ωB97M-V/SMD//B3LYP-D4 with no outer waters gives [Si(C2H2O3)(OH)2(H2O)] in aqueous solution (trigonal bipyramidal, singlet, ligand bound by 1 alcohol O and 1 carboxyl O; ligand, in any protonation state: glycolate) an intrinsic atomic orbital charge on Si of 1.90 e, an intrinsic atomic orbital charge on the glycolate ligand of -1.15 e, a mean intrinsic atomic orbital charge per hydroxide ligand of -0.49 e, an intrinsic atomic orbital charge on the water ligand of 0.23 e and an intrinsic atomic orbital charge on the most positive H of 0.455 e. ωB97M-V/SMD//B3LYP-D4 with no outer waters predicts that [Si(C2O4)(OH)4]2- in aqueous media (octahedral, singlet, ligand bound by 2 carboxyl O; ligand, in any protonation state: oxalate) has an intrinsic atomic orbital charge on Si of 1.82 e, an intrinsic atomic orbital charge on the oxalate ligand of -1.47 e, a mean intrinsic atomic orbital charge per hydroxide ligand of -0.59 e and an intrinsic atomic orbital charge on the most positive H of 0.383 e.